formula & space group & system & theory & remark & E_vac − E_CBM [eV] & experiment \\
\hline
SnPtSe4 & No. 15 & nanosheet, number of layers: 1 & PBE & - & 4.47 & - \\
GeSSe & No. 156 & nanosheet, number of layers: 3 & HSE06 & doubtful: the step to a band edge, which was taken from another method's bands, may not hold here & 5.38 & - \\
Pb2CdS2Se(10-10) surface & No. 164 & film 10.7 angstroms in thickness & LDA & - & 4.61 & - \\
ScY2AlO6(11-20) surface & No. 187 & film 7.1 angstroms in thickness & PBE & - & 1.90 & - \\
ZrTiO4 & P21 & (001) surface, 15.4 Å film & PBE & - & 1.62 & - \\
germanium-I(001) surface & - & film thickness: 7.1 Å, termination: H & PBEsol & - & 3.46 & - \\
GaAlP2(11-20) surface & No. 156 & film 7.7 angstroms in thickness & LDA & - & 3.98 & - \\
zinc-blende gallium(III) antimonide(110) surface & No. 216 & film 4.4 angstroms in thickness & PBEsol & - & 3.75 & electron affinity 4.06 eV (single crystal, (110) face, photoelectric threshold minus gap) \\
AlBN2(11-20) surface & No. 156 & film 7.1 angstroms in thickness & HSE06@PBE & - & 2.19 & - \\
In3PAs2(110) surface & No. 20 & film 17.1 angstroms in thickness & PBEsol & - & 4.06 & - \\
orthorhombic magnesium silicon nitride(100) surface & No. 33 & film 10.6 angstroms in thickness & PBE & - & 2.65 & - \\
CdZnTe2 & I-42d & (110) surface, 11.1 Å film & r²SCAN & - & 3.41 & - \\
SC16 GaAs & Pa-3 & (110) surface, 9.7 Å film & r²SCAN & - & 4.25 & GaAs (F-43m): electron affinity 4.07 eV (single crystal, (110) face, photoelectric threshold minus gap) \\
KCaCO3F(11-20) surface & No. 187 & film 12.9 angstroms in thickness & vdW-DF2 & - & 2.04 & - \\
C & - & Si substituting for C in a sheet, 5.56% Si & HSE06 & doubtful: the k-mesh, or the interpolation on it, may be too coarse & 4.14 & - \\
Ge2Sc2Se5 & P-3m1 & sheet, 2 layers & r2SCAN+rVV10 & - & 4.93 & - \\